Relaxed structures from a DFT study of Ag on Si's site in SiC (P63mc); 4H polytype, on the hexagonal site of Si

They can include metastable forms, forms that only their symmetry keeps from distorting, and reference structures, such as a clean host or a free molecule. Many lattices were held, and may come from another functional. Learned potentials proposed many of the starting structures, and made any amorphous part.

A supercell with the defect (1 Ag, 80 C and 79 Si atoms, charge -2, net moment 1 μB), relaxed in HSE06:
160
Lattice="-6.1558 10.6622 0 7.6948 -2.6655 -10.0772 -12.3116 -5.3311 0" pbc="T T T"
Si -4.602 2.67 -10.055
Si -3.071 5.303 -10.052
Si -1.553 2.678 -10.046
C -6.158 -5.33 -8.193
C -3.076 -5.331 -8.194
C -7.695 -2.667 -8.189
C -4.616 -2.661 -8.194
C -1.536 -2.663 -8.194
C 1.54 -2.664 -8.188
C 4.615 -2.667 -8.195
C -9.236 0 -8.186
C -6.166 0 -8.196
C -3.074 0.007 -8.199
C 0.002 0.001 -8.186
C 3.071 0.002 -8.198
C -10.776 2.666 -8.189
C -7.701 2.659 -8.194
C 1.543 2.664 -8.182
C -6.149 5.332 -8.199
C 0 5.332 -8.185
C -4.644 2.65 -8.149
C -1.511 2.654 -8.144
C -3.076 5.356 -8.149
Si -4.619 -6.218 -7.554
Si -6.155 -3.554 -7.554
Si -3.075 -3.551 -7.563
Si 0.001 -3.558 -7.562
Si -7.696 -0.891 -7.557
Si -4.618 -0.873 -7.574
Si -1.542 -0.885 -7.561
Si 1.535 -0.891 -7.559
Si 4.605 -0.894 -7.571
Si -9.238 1.779 -7.557
Si -3.078 1.784 -7.553
Si 3.079 1.775 -7.557
Si -7.685 4.437 -7.573
Si -4.613 4.438 -7.555
Si 1.536 4.442 -7.557
Si -0.005 7.109 -7.557
Si -6.166 1.772 -7.544
Si 0.008 1.773 -7.537
Si -1.542 4.441 -7.55
Si -3.079 7.113 -7.541
C -7.72 -6.231 -5.704
C -9.233 -3.557 -5.662
C -6.157 -3.554 -5.669
C -3.073 -3.548 -5.68
C -10.773 -0.889 -5.659
C -7.698 -0.891 -5.662
C -4.62 -0.863 -5.703
C -1.543 -0.886 -5.664
C 1.529 -0.89 -5.664
C -12.315 1.781 -5.661
C -9.239 1.778 -5.661
C -6.168 1.773 -5.651
C -3.076 1.782 -5.655
C -10.777 4.445 -5.668
C -7.68 4.434 -5.697
C -4.616 4.442 -5.657
C -1.535 4.446 -5.652
C -6.158 7.107 -5.665
C -3.084 7.112 -5.65
C 0.008 1.773 -5.644
Si -4.612 -2.648 -5.053
Si -9.223 5.334 -5.053
Si -6.18 -5.341 -5.025
Si -10.766 -2.667 -5.031
Si -7.686 -2.672 -5.034
Si -1.543 -2.666 -5.038
Si -12.31 0.007 -5.035
Si -9.232 0.003 -5.037
Si -6.153 -0.002 -5.039
Si -3.083 0.005 -5.037
Si -0.004 -0.002 -5.032
Si 3.075 -0.007 -5.038
Si -10.776 2.679 -5.033
Si -7.698 2.672 -5.038
Si -4.621 2.665 -5.039
Si -1.535 2.669 -5.035
Si -6.156 5.329 -5.038
Si -3.078 5.332 -5.036
Si -4.621 7.997 -5.035
Si -1.546 8.004 -5.033
C -4.584 -2.436 -3.255
C -12.537 5.198 -3.241
C -9.02 5.244 -3.249
C -7.686 8.003 -3.152
C -9.284 -5.331 -3.149
C -10.771 -2.663 -3.144
C -7.693 -2.674 -3.148
C -12.304 0.003 -3.146
C -9.233 0 -3.148
C -6.164 0.011 -3.149
C -3.058 0.036 -3.147
C -0.014 0.002 -3.144
C -13.874 2.623 -3.145
C -10.778 2.673 -3.147
C -7.689 2.656 -3.148
C -4.618 2.663 -3.147
C -1.529 2.678 -3.145
C -6.118 5.335 -3.147
C -3.072 5.316 -3.146
C -4.622 7.994 -3.146
Si -7.705 -4.476 -2.533
Si -10.788 -4.445 -2.521
Si -12.304 -1.768 -2.52
Si -9.221 -1.781 -2.521
Si -6.137 -1.785 -2.527
Si -3.074 -1.762 -2.529
Si -13.855 0.875 -2.521
Si -10.769 0.902 -2.522
Si -7.693 0.89 -2.52
Si -4.614 0.885 -2.524
Si -1.539 0.904 -2.52
Si -3.078 3.55 -2.521
Si -15.392 3.552 -2.527
Si -12.343 3.564 -2.531
Si -9.234 3.571 -2.52
Si -6.155 3.56 -2.524
Ag -10.789 6.217 -2.516
Si -7.676 6.222 -2.522
Si -4.601 6.218 -2.52
Si -6.159 8.886 -2.519
C -10.776 -4.442 -0.623
C -12.308 -1.775 -0.624
C -9.228 -1.777 -0.624
C -6.144 -1.782 -0.626
C -13.851 0.884 -0.623
C -10.769 0.892 -0.624
C -7.691 0.889 -0.623
C -4.616 0.888 -0.625
C -1.538 0.892 -0.622
C -15.393 3.552 -0.628
C -12.318 3.553 -0.623
C -9.23 3.562 -0.621
C -6.156 3.556 -0.625
C -3.078 3.552 -0.624
C -13.852 6.211 -0.624
C -7.691 6.219 -0.619
C -4.613 6.219 -0.62
C -9.233 8.885 -0.626
C -6.155 8.885 -0.621
C -10.769 6.213 -0.355
Si -10.769 -2.666 -0.004
Si -7.681 -2.676 -0.015
Si -12.309 0.003 -0.003
Si -9.231 0.001 -0.006
Si -6.153 -0.011 -0.006
Si -3.08 -0.01 -0.007
Si -0.002 -0.001 -0.002
Si -13.85 2.67 -0.009
Si -10.774 2.68 -0.013
Si -7.7 2.67 -0.004
Si -4.622 2.664 -0.007
Si -1.538 2.666 -0.001
Si -15.384 5.329 -0.008
Si -6.161 5.333 -0.001
Si -3.077 5.329 -0.001
Si -7.703 7.992 -0.006
Si -4.617 7.997 -0.003
